DFT results

H-covered Si(110) with one H adsorbed on each first-layer Si atom, recoil ejection of SiH from the surface, kick 50° from the outward normal at a random open azimuth to the group SiH as a whole, which has 3 Si-Si bonds to the surface and whose Si lies 1.22 Å below the highest atom, 1.25 nm² cell at 0 K, one trajectory after a recoil of 12.64 eV | r2SCAN molecular dynamics | mag. moment on the SiH (atomic spheres, 91.21 fs): 0.22 Bohr magnetons | mag. moment on the SiH (atomic spheres, 120.83 fs): 0.28 Bohr magnetons | mag. moment on the SiH (atomic spheres, 155.54 fs): 0.28 Bohr magnetons